Calculated properties

Compound	Symmetry	System	Theory	Remark	Result
OsAl	Pm3̄m	freestanding nanowire (growth direction [100], diameter 1.17 nm), modeled as a periodic Al₁₂Os₁₂ cell of 24 atoms	r2SCAN	magnetic here, unlike the bulk, perhaps spuriously; functionals differ widely on its moments	largest atomic magnetic moment 0.60 μB; lowest atomic magnetic moment (negative if opposed to the largest) -0.46 μB; net sum of the atomic magnetic moments (per 24-atom cell) 1.67 μB
Mo	Im3̄m	cleavage along a (100) plane decorated with N interstitials, 2.52 N atoms/nm² (1 per 4 primitive surface cells), charge-neutral supercell, cleaved between atomic layers 1.58 Å apart	r2SCAN	r2SCAN probably overstates the clean faces' magnetism	largest atomic magnetic moment (at a rigid opening of 2.2 Å) 0.75 μB; largest atomic magnetic moment (rigidly separated, far apart) 0.70 μB
Co	P6₃/mmc	decohesion at a (0001) layer of lanthanum atoms substituting for cobalt, 4.78 La atoms/nm² (1 per 4 primitive surface cells), charge-neutral supercell, cleaved between atomic layers 1.98 Å apart	PBEsol	-	largest atomic magnetic moment (at a rigid opening of 0.25 Å) 1.70 μB; largest atomic magnetic moment (at a rigid opening of 0.45 Å) 1.74 μB; largest atomic magnetic moment (at a rigid opening of 0.6 Å) 1.77 μB; largest atomic magnetic moment (at a rigid opening of 0.65 Å) 1.78 μB; largest atomic magnetic moment (at a rigid opening of 0.9 Å) 1.80 μB; largest atomic magnetic moment (at a rigid opening of 1.4 Å) 1.82 μB
VAl₃	I4/mmm	mode I cleavage on (100), D0₂₂, cut across a 1.87 Å interlayer gap, an V-Al layer exposed on each side	r2SCAN	r2SCAN probably overstates the clean faces' magnetism	largest atomic magnetic moment (at a rigid opening of 2.6 Å) 1.74 μB; largest atomic magnetic moment (at a rigid opening of 3.6 Å) 1.72 μB; largest atomic magnetic moment (rigidly separated, far apart) 1.70 μB
ZrSi2	Cmcm	free-standing 0.42 nm diameter [001] nanowire, 3 atoms per repeat, as ZrSi2	r2SCAN	magnetic here, unlike the bulk, perhaps spuriously; another spin state competes	largest atomic magnetic moment 0.81 μB; lowest atomic magnetic moment (negative if opposed to the largest) -0.01 μB; net sum of the atomic magnetic moments (per 3-atom cell) 0.81 μB
Cu	Fm3̄m	decohesion at a (100) layer of ruthenium atoms substituting for copper, 3.92 Ru atoms/nm² (1 per 4 primitive surface cells), charge-neutral supercell, cleaved between atomic layers 1.79 Å apart	r2SCAN	-	largest atomic magnetic moment (at a rigid opening of 0.56 Å) 0.70 μB; largest atomic magnetic moment (at a rigid opening of 0.65 Å) 0.79 μB; largest atomic magnetic moment (at a rigid opening of 0.9 Å) 1.03 μB; largest atomic magnetic moment (at a rigid opening of 1.4 Å) 1.25 μB; largest atomic magnetic moment (at a rigid opening of 2.2 Å) 1.31 μB; largest atomic magnetic moment (rigidly separated, far apart) 1.32 μB